Calculations on tetragonal YCuAuSi2 [#119] with r2SCAN meta-GGA (remark: metallic, and in good metals electrons carry most of the heat) yield a Wiedemann–Franz electronic thermal conductivity at room temperature of 58 W/(m K), a bulk/shear modulus ratio of 1.89, a longitudinal wave velocity of 5.21 km/s, a transverse acoustic velocity of 2.90 km/s, an average sound speed v_avg of 3.23 km/s, a Debye temperature of 375 K and a κ_min of 0.93 W/(m K).
With r2SCAN meta-GGA, we obtain for tetragonal BaPdGeSi2 [#107] (remark: metallic, and in good metals electrons carry most of the heat) a Wiedemann–Franz electronic thermal conductivity at room temperature of 27 W/(m K), a bulk/shear modulus ratio of 1.74, a longitudinal wave velocity of 4.74 km/s, a transverse acoustic velocity of 2.70 km/s, an average sound speed v_avg of 3.01 km/s, a Debye temperature of 326 K and a κ_min of 0.75 W/(m K).
With r2SCAN meta-GGA, we obtain for B11 ZrAg [P4/nmm] (remark: metallic, and in good metals electrons carry most of the heat) a Wiedemann–Franz electronic thermal conductivity at room temperature of 46 W/(m K), a bulk/shear modulus ratio of 2.28, a longitudinal wave velocity of 4.71 km/s, a transverse acoustic velocity of 2.47 km/s, an average sound speed v_avg of 2.77 km/s, a Debye temperature of 304 K and a κ_min of 0.73 W/(m K).
With r2SCAN meta-GGA, we obtain for TaIr5Al4 [P4/mmm] (remark: metallic, and in good metals electrons carry most of the heat) a Wiedemann–Franz electronic thermal conductivity at room temperature of 150 W/(m K), a bulk/shear modulus ratio of 1.78, a longitudinal wave velocity of 5.55 km/s, a transverse acoustic velocity of 3.14 km/s, an average sound speed v_avg of 3.49 km/s, a Debye temperature of 433 K and a κ_min of 1.1 W/(m K).